| Crystal | Symmetry | Method | Remark | Top optical phonon [cm-1] |
|---|---|---|---|---|
| TiMoAgAl | Pmmm | SevenNet-0 (machine-learned potential) | doubtful: it relaxed to a cell whose proportions differ from the given one's by over 8%; without LO-TO splitting | 285 |